GaInAl2N4 in P4/mmm, under 8 GPa; PET-MAD-S 1.6 (machine-learned potential); volume per atom: 9.5 Å³ per atom